Simulation summary

* Al2SSe2 [I41md]: BLYP hole effective mass mh* harmonically averaged over directions 0.546 mₑ
* SrAu2GeS2Se2 [P1]: DFT (r2SCAN) E_form -0.79 eV/atom
* orthorhombic MoCrV₄ [Cmmm]: DFT (PBEsol) wavenumber of the lowest-lying optical phonon at the Brillouin zone centre (negative if imaginary) 165.4 cm-1
* rhombohedral Zn₃Be₂S₄Te [R3m]: M08-SO absorption edge at α = 10 μm⁻¹ 6.048 eV, optical reflectance for 589 nm light 14.08 %, real refractive index (589 nm) 2.201, optical constant k at λ = 589 nm 0.000, real refractive index (193 nm) 3.056, optical constant k at λ = 193 nm 0.244
* triclinic Ga₃In₃N₃PAs₂ [P1], at a pressure of 3 GPa: DFT (PBEsol) D(E) averaged from about 0.4 eV below to about 0.4 eV above EF 0.185 states/eV per atom
* hexagonal strontium hafnium oxide [P6₃/mmc]: DD-PBE0 computed E_gap 5.88 eV; vs observed: SrHfO3 (cubic perovskite, Pm-3m): band gap 6.1 eV
* tetragonal Pt₇Mn [I4/mmm]: v2-sregTM D(E) averaged from about 0.2 eV below to about 0.2 eV above EF 1.008 states/eV per atom, spin polarization near the Fermi level 19.85 %, maximum site-projected spin moment 3.839 μ_B
* trigonal Al₂WNb₃B₂ [P3m1]: PET-OMat-S (machine-learned potential) volume 15.0 Å3/atom